Relaxed structures from a DFT study of cyclo[C(CHC)CH(O)CHCHCH] adsorbed on Rh(100)

They can include metastable forms and reference structures, such as a clean host or a free molecule. Learned potentials proposed many of the starting structures, and made any amorphous part.

A slab (C7H5ORh80), relaxed in rev-vdW-DF2 with the first 48 atoms held:
93
Lattice="10.7803 0 0 0 10.7803 0 0 0 25" pbc="T T F"
Rh 0 0 6
Rh 2.695 0 6
Rh 5.39 0 6
Rh 8.085 0 6
Rh 0 2.695 6
Rh 2.695 2.695 6
Rh 5.39 2.695 6
Rh 8.085 2.695 6
Rh 0 5.39 6
Rh 2.695 5.39 6
Rh 5.39 5.39 6
Rh 8.085 5.39 6
Rh 0 8.085 6
Rh 2.695 8.085 6
Rh 5.39 8.085 6
Rh 8.085 8.085 6
Rh 1.347 1.347 7.906
Rh 4.043 1.347 7.906
Rh 6.738 1.347 7.906
Rh 9.433 1.347 7.906
Rh 1.347 4.043 7.906
Rh 4.043 4.043 7.906
Rh 6.738 4.043 7.906
Rh 9.433 4.043 7.906
Rh 1.347 6.738 7.906
Rh 4.043 6.738 7.906
Rh 6.738 6.738 7.906
Rh 9.433 6.738 7.906
Rh 1.347 9.433 7.906
Rh 4.043 9.433 7.906
Rh 6.738 9.433 7.906
Rh 9.433 9.433 7.906
Rh 0 0 9.811
Rh 2.695 0 9.811
Rh 5.39 0 9.811
Rh 8.085 0 9.811
Rh 0 2.695 9.811
Rh 2.695 2.695 9.811
Rh 5.39 2.695 9.811
Rh 8.085 2.695 9.811
Rh 0 5.39 9.811
Rh 2.695 5.39 9.811
Rh 5.39 5.39 9.811
Rh 8.085 5.39 9.811
Rh 0 8.085 9.811
Rh 2.695 8.085 9.811
Rh 5.39 8.085 9.811
Rh 8.085 8.085 9.811
Rh 4.036 1.345 11.721
Rh 6.729 1.348 11.724
Rh 1.331 1.355 11.735
Rh 9.415 1.377 11.734
Rh 1.346 4.042 11.72
Rh 4.046 4.046 11.718
Rh 9.429 4.053 11.734
Rh 1.33 6.721 11.74
Rh 4.042 6.742 11.712
Rh 6.742 6.734 11.725
Rh 9.434 6.719 11.75
Rh 1.352 9.426 11.715
Rh 4.036 9.436 11.72
Rh 6.742 9.439 11.72
Rh 9.438 9.431 11.72
Rh 6.752 4.029 11.771
Rh 2.702 2.693 13.533
Rh 5.33 2.682 13.545
Rh 2.707 5.396 13.535
Rh 5.353 5.411 13.545
Rh 0.007 8.086 13.547
Rh 2.696 8.083 13.548
Rh 5.386 8.095 13.543
Rh 8.076 8.101 13.534
Rh 2.695 10.77 13.549
Rh 5.382 10.768 13.543
Rh 0.018 5.411 13.612
Rh 0.003 10.729 13.636
Rh 8.068 10.755 13.584
Rh 0.043 2.631 13.709
Rh 8.071 5.466 13.719
Rh 7.99 2.708 13.776
C 9.742 1.248 14.661
O 10.684 4.098 15.226
C 8.733 1.609 15.587
C 7.163 3.582 15.742
C 7.264 5.043 15.721
C 8.484 3.034 15.772
C 8.652 5.407 15.761
H 6.254 3.043 16.021
C 9.498 4.157 16.003
H 6.443 5.692 16.033
H 8.126 0.864 16.12
H 9 6.363 16.155
H 9.817 4.118 17.069

A slab (C7H5ORh80), relaxed in rev-vdW-DF2 with the first 48 atoms held:
93
Lattice="10.7803 0 0 0 10.7803 0 0 0 25" pbc="T T F"
Rh 0 0 6
Rh 2.695 0 6
Rh 5.39 0 6
Rh 8.085 0 6
Rh 0 2.695 6
Rh 2.695 2.695 6
Rh 5.39 2.695 6
Rh 8.085 2.695 6
Rh 0 5.39 6
Rh 2.695 5.39 6
Rh 5.39 5.39 6
Rh 8.085 5.39 6
Rh 0 8.085 6
Rh 2.695 8.085 6
Rh 5.39 8.085 6
Rh 8.085 8.085 6
Rh 1.347 1.347 7.906
Rh 4.043 1.347 7.906
Rh 6.738 1.347 7.906
Rh 9.433 1.347 7.906
Rh 1.347 4.043 7.906
Rh 4.043 4.043 7.906
Rh 6.738 4.043 7.906
Rh 9.433 4.043 7.906
Rh 1.347 6.738 7.906
Rh 4.043 6.738 7.906
Rh 6.738 6.738 7.906
Rh 9.433 6.738 7.906
Rh 1.347 9.433 7.906
Rh 4.043 9.433 7.906
Rh 6.738 9.433 7.906
Rh 9.433 9.433 7.906
Rh 0 0 9.811
Rh 2.695 0 9.811
Rh 5.39 0 9.811
Rh 8.085 0 9.811
Rh 0 2.695 9.811
Rh 2.695 2.695 9.811
Rh 5.39 2.695 9.811
Rh 8.085 2.695 9.811
Rh 0 5.39 9.811
Rh 2.695 5.39 9.811
Rh 5.39 5.39 9.811
Rh 8.085 5.39 9.811
Rh 0 8.085 9.811
Rh 2.695 8.085 9.811
Rh 5.39 8.085 9.811
Rh 8.085 8.085 9.811
Rh 4.037 1.343 11.72
Rh 6.741 1.344 11.725
Rh 1.347 1.356 11.724
Rh 1.35 4.049 11.721
Rh 4.04 4.05 11.719
Rh 6.734 4.044 11.712
Rh 9.43 4.039 11.718
Rh 4.049 6.733 11.715
Rh 9.433 6.739 11.72
Rh 1.34 6.754 11.735
Rh 6.755 6.756 11.741
Rh 4.044 9.428 11.721
Rh 6.756 9.432 11.75
Rh 9.423 9.437 11.734
Rh 1.319 9.451 11.735
Rh 9.447 1.333 11.77
Rh 5.375 0.009 13.533
Rh 2.708 2.704 13.543
Rh 5.38 2.699 13.543
Rh 8.064 2.733 13.546
Rh 0.014 2.755 13.546
Rh 0.002 5.383 13.534
Rh 2.706 5.39 13.549
Rh 5.392 5.389 13.548
Rh 8.079 5.379 13.535
Rh 5.39 8.078 13.548
Rh 2.723 0.019 13.583
Rh 2.747 8.083 13.637
Rh 8.063 8.069 13.613
Rh 8.011 0.016 13.716
Rh 0.062 8.04 13.711
Rh 10.768 0.095 13.774
C 1.444 9.11 14.666
O 9.374 8.19 15.228
C 1.091 10.127 15.585
C 8.448 0.836 15.712
C 9.908 0.93 15.736
C 8.076 10.231 15.759
C 10.448 10.386 15.771
H 7.803 1.663 16.02
H 10.452 1.836 16.018
C 9.32 9.378 16.003
H 1.841 10.731 16.115
H 7.117 9.891 16.155
H 9.357 9.061 17.07

A slab (C7H5ORh80), relaxed in rev-vdW-DF2 with the first 48 atoms held:
93
Lattice="10.7803 0 0 0 10.7803 0 0 0 25" pbc="T T F"
Rh 0 0 6
Rh 2.695 0 6
Rh 5.39 0 6
Rh 8.085 0 6
Rh 0 2.695 6
Rh 2.695 2.695 6
Rh 5.39 2.695 6
Rh 8.085 2.695 6
Rh 0 5.39 6
Rh 2.695 5.39 6
Rh 5.39 5.39 6
Rh 8.085 5.39 6
Rh 0 8.085 6
Rh 2.695 8.085 6
Rh 5.39 8.085 6
Rh 8.085 8.085 6
Rh 1.347 1.347 7.906
Rh 4.043 1.347 7.906
Rh 6.738 1.347 7.906
Rh 9.433 1.347 7.906
Rh 1.347 4.043 7.906
Rh 4.043 4.043 7.906
Rh 6.738 4.043 7.906
Rh 9.433 4.043 7.906
Rh 1.347 6.738 7.906
Rh 4.043 6.738 7.906
Rh 6.738 6.738 7.906
Rh 9.433 6.738 7.906
Rh 1.347 9.433 7.906
Rh 4.043 9.433 7.906
Rh 6.738 9.433 7.906
Rh 9.433 9.433 7.906
Rh 0 0 9.811
Rh 2.695 0 9.811
Rh 5.39 0 9.811
Rh 8.085 0 9.811
Rh 0 2.695 9.811
Rh 2.695 2.695 9.811
Rh 5.39 2.695 9.811
Rh 8.085 2.695 9.811
Rh 0 5.39 9.811
Rh 2.695 5.39 9.811
Rh 5.39 5.39 9.811
Rh 8.085 5.39 9.811
Rh 0 8.085 9.811
Rh 2.695 8.085 9.811
Rh 5.39 8.085 9.811
Rh 8.085 8.085 9.811
Rh 1.357 1.323 11.742
Rh 4.05 1.34 11.734
Rh 6.748 1.352 11.723
Rh 1.354 4.035 11.701
Rh 4.033 4.032 11.739
Rh 6.734 4.048 11.727
Rh 9.433 4.054 11.723
Rh 1.347 6.747 11.722
Rh 4.039 6.727 11.727
Rh 6.733 6.735 11.719
Rh 9.421 6.755 11.705
Rh 4.042 9.421 11.733
Rh 6.735 9.435 11.721
Rh 9.444 9.446 11.744
Rh 9.455 1.351 11.754
Rh 1.351 9.446 11.767
Rh 8.076 0.002 13.545
Rh 5.418 2.705 13.531
Rh 8.084 2.706 13.545
Rh 8.085 5.403 13.545
Rh 2.704 8.046 13.544
Rh 5.394 8.071 13.549
Rh 8.078 8.08 13.546
Rh 10.764 8.067 13.548
Rh 10.767 0.003 13.634
Rh 0.004 2.728 13.646
Rh 2.677 5.357 13.638
Rh 5.384 5.398 13.551
Rh 10.773 5.421 13.614
Rh 5.426 10.77 13.553
Rh 2.725 2.648 13.681
Rh 2.733 10.702 13.698
C 1.284 4.212 14.587
O 0.047 0.318 15.58
C 0.904 3.268 15.6
C 3.616 0.663 15.671
C 1.779 2.125 15.735
C 3.22 2.086 15.676
C 2.462 10.618 15.803
H 4.635 0.341 15.914
C 1.26 0.724 16.118
H 3.87 2.874 16.068
H 2.497 9.599 16.193
H 0.05 3.414 16.274
H 1.123 0.757 17.23

A slab (C7H5ORh80), relaxed in rev-vdW-DF2 with the first 48 atoms held:
93
Lattice="10.7803 0 0 0 10.7803 0 0 0 25" pbc="T T F"
Rh 0 0 6
Rh 2.695 0 6
Rh 5.39 0 6
Rh 8.085 0 6
Rh 0 2.695 6
Rh 2.695 2.695 6
Rh 5.39 2.695 6
Rh 8.085 2.695 6
Rh 0 5.39 6
Rh 2.695 5.39 6
Rh 5.39 5.39 6
Rh 8.085 5.39 6
Rh 0 8.085 6
Rh 2.695 8.085 6
Rh 5.39 8.085 6
Rh 8.085 8.085 6
Rh 1.347 1.347 7.906
Rh 4.043 1.347 7.906
Rh 6.738 1.347 7.906
Rh 9.433 1.347 7.906
Rh 1.347 4.043 7.906
Rh 4.043 4.043 7.906
Rh 6.738 4.043 7.906
Rh 9.433 4.043 7.906
Rh 1.347 6.738 7.906
Rh 4.043 6.738 7.906
Rh 6.738 6.738 7.906
Rh 9.433 6.738 7.906
Rh 1.347 9.433 7.906
Rh 4.043 9.433 7.906
Rh 6.738 9.433 7.906
Rh 9.433 9.433 7.906
Rh 0 0 9.811
Rh 2.695 0 9.811
Rh 5.39 0 9.811
Rh 8.085 0 9.811
Rh 0 2.695 9.811
Rh 2.695 2.695 9.811
Rh 5.39 2.695 9.811
Rh 8.085 2.695 9.811
Rh 0 5.39 9.811
Rh 2.695 5.39 9.811
Rh 5.39 5.39 9.811
Rh 8.085 5.39 9.811
Rh 0 8.085 9.811
Rh 2.695 8.085 9.811
Rh 5.39 8.085 9.811
Rh 8.085 8.085 9.811
Rh 9.433 1.339 11.729
Rh 1.338 4.009 11.7
Rh 4.045 4.043 11.724
Rh 6.731 4.039 11.733
Rh 9.43 4.031 11.708
Rh 1.343 6.75 11.69
Rh 9.438 6.747 11.715
Rh 4.059 6.755 11.718
Rh 6.759 6.753 11.717
Rh 1.358 9.426 11.748
Rh 4.04 9.417 11.749
Rh 6.738 9.434 11.735
Rh 9.442 9.436 11.725
Rh 1.374 1.347 11.77
Rh 4.038 1.341 11.757
Rh 6.709 1.369 11.764
Rh 10.766 2.686 13.543
Rh 2.685 5.354 13.519
Rh 8.113 5.388 13.52
Rh 8.114 8.094 13.544
Rh 8.093 2.697 13.555
Rh 5.473 5.38 13.592
Rh 10.75 5.37 13.577
Rh 5.422 8.102 13.58
Rh 2.697 10.746 13.571
Rh 5.392 10.771 13.558
Rh 8.087 10.779 13.555
Rh 10.777 10.769 13.558
Rh 2.656 2.706 13.651
Rh 5.386 2.717 13.666
Rh 0 8.078 13.656
Rh 2.728 8.002 13.802
C 1.211 6.83 14.611
O 3.933 3.239 15.25
C 1.613 5.745 15.469
C 5.185 6.641 15.503
C 3.75 6.963 15.514
C 3.055 5.651 15.551
C 5.362 5.21 15.661
C 4.026 4.514 15.938
H 5.945 7.341 15.872
H 0.926 5.077 16.001
H 6.267 4.798 16.116
H 3.403 7.757 16.196
H 3.925 4.258 17.015

A slab (C7H5ORh80), relaxed in rev-vdW-DF2 with the first 48 atoms held:
93
Lattice="10.7803 0 0 0 10.7803 0 0 0 25" pbc="T T F"
Rh 0 0 6
Rh 2.695 0 6
Rh 5.39 0 6
Rh 8.085 0 6
Rh 0 2.695 6
Rh 2.695 2.695 6
Rh 5.39 2.695 6
Rh 8.085 2.695 6
Rh 0 5.39 6
Rh 2.695 5.39 6
Rh 5.39 5.39 6
Rh 8.085 5.39 6
Rh 0 8.085 6
Rh 2.695 8.085 6
Rh 5.39 8.085 6
Rh 8.085 8.085 6
Rh 1.347 1.347 7.906
Rh 4.043 1.347 7.906
Rh 6.738 1.347 7.906
Rh 9.433 1.347 7.906
Rh 1.347 4.043 7.906
Rh 4.043 4.043 7.906
Rh 6.738 4.043 7.906
Rh 9.433 4.043 7.906
Rh 1.347 6.738 7.906
Rh 4.043 6.738 7.906
Rh 6.738 6.738 7.906
Rh 9.433 6.738 7.906
Rh 1.347 9.433 7.906
Rh 4.043 9.433 7.906
Rh 6.738 9.433 7.906
Rh 9.433 9.433 7.906
Rh 0 0 9.811
Rh 2.695 0 9.811
Rh 5.39 0 9.811
Rh 8.085 0 9.811
Rh 0 2.695 9.811
Rh 2.695 2.695 9.811
Rh 5.39 2.695 9.811
Rh 8.085 2.695 9.811
Rh 0 5.39 9.811
Rh 2.695 5.39 9.811
Rh 5.39 5.39 9.811
Rh 8.085 5.39 9.811
Rh 0 8.085 9.811
Rh 2.695 8.085 9.811
Rh 5.39 8.085 9.811
Rh 8.085 8.085 9.811
Rh 1.352 1.337 11.734
Rh 6.734 1.344 11.718
Rh 9.434 1.348 11.72
Rh 1.366 4.013 11.734
Rh 4.051 4.042 11.725
Rh 6.744 4.045 11.721
Rh 9.45 4.036 11.735
Rh 1.343 6.74 11.72
Rh 4.038 6.732 11.72
Rh 6.744 6.735 11.72
Rh 9.428 6.744 11.715
Rh 4.038 9.436 11.726
Rh 6.739 9.429 11.712
Rh 9.45 9.449 11.74
Rh 1.346 9.451 11.75
Rh 4.028 1.361 11.771
Rh 5.45 2.708 13.546
Rh 8.079 2.698 13.533
Rh 5.398 5.402 13.543
Rh 8.086 5.401 13.549
Rh 2.704 8.069 13.534
Rh 5.394 8.075 13.543
Rh 8.084 8.087 13.548
Rh 10.773 8.084 13.547
Rh 5.427 10.759 13.545
Rh 8.073 10.774 13.534
Rh 2.712 5.415 13.584
Rh 10.778 5.441 13.636
Rh 10.762 10.759 13.611
Rh 10.738 2.76 13.708
Rh 2.709 10.704 13.719
Rh 2.791 2.68 13.777
C 1.04 4.141 14.661
O 0.095 1.293 15.225
C 2.049 3.779 15.587
C 3.512 0.343 15.722
C 3.616 1.803 15.744
C 2.296 2.353 15.772
C 2.124 10.762 15.761
C 1.28 1.232 16.003
H 4.527 2.341 16.023
H 4.332 10.471 16.034
H 2.657 4.523 16.12
H 1.774 9.806 16.154
H 0.96 1.272 17.068
